DFT results

crystal & symmetry & functional & remark & ΔH_mix relative to Na2LaBiS4 (P2/m) and Na2LaBiSe4 (P2/m) [meV atom⁻¹] \\
\hline
Na2LaBiSe2S2 & P2/m & HSE06 & doubtful: it includes the strain energy of another functional's geometry & 21.40 \\